1. low-density a-InGaZnO4 (ρ = 4.75 g/cm³), In atom (bonded to 5 O and 1 H; to 6 O without the defect; 2.12 Å from the defect) at an O vacancy holding one H (charge +1; as H on metal; the missing O was bonded to 3 In; nearest metals In at 1.9 Å, In at 2.1 Å, In at 2.1 Å, Zn at 3.2 Å and Zn at 3.4 Å): HSE06 on r2SCAN geometries (remark: such values missed their lab check, which had only other elements; a learned potential made the glass) ¹¹⁵In quadrupole coupling C_Q (eQV_zz/h) -258 MHz
2. a-InGaZnO (In:Ga:Zn = 10:1:1), In atom (bonded to 5 O; to 6 O without the defect; 2.22 Å from the defect) at an O vacancy (charge +2; the missing O was bonded to 3 In; nearest metals In at 1.9 Å, In at 2.2 Å, In at 2.6 Å, In at 3.5 Å and In at 3.7 Å): r2SCAN (remark: such values missed their lab check, which had only other elements; a learned potential made the glass; the structure isn't a minimum in HSE06; includes a lasting rearrangement of the glass) ¹¹⁵In quadrupole coupling C_Q (eQV_zz/h) -157 MHz, quadrupolar asymmetry parameter ηQ 0.40
3. a-InGaZnO (In:Ga:Zn = 2:1:1), In atom (bonded to 6 O; 3.24 Å from the defect) at interstitial H (charge +1; as a hydroxyl; nearest metals Zn at 2.5 Å, In at 2.5 Å, In at 2.6 Å, Ga at 2.7 Å and In at 3.1 Å): LAK on r2SCAN geometries (remark: such values missed their lab check, which had only other elements; a learned potential made the glass; the sign means little, as η is near 1) ¹¹⁵In quadrupole coupling C_Q (eQV_zz/h) 104 MHz
4. amorphous In-Ga-Zn oxide (In:Ga:Zn = 4:1:1), In atom (bonded to 5 O; to 6 O without the defect; 4.00 Å from the defect) at an O vacancy (charge +2; the missing O was bonded to 2 In and 1 Ga; nearest metals In at 2.1 Å, In at 2.2 Å, Ga at 2.2 Å, In at 3.2 Å and In at 3.9 Å): r2SCAN (remark: such values missed their lab check, which had only other elements; a learned potential made the glass) ¹¹⁵In quadrupole coupling C_Q (eQV_zz/h) 152 MHz, quadrupolar asymmetry parameter ηQ 0.28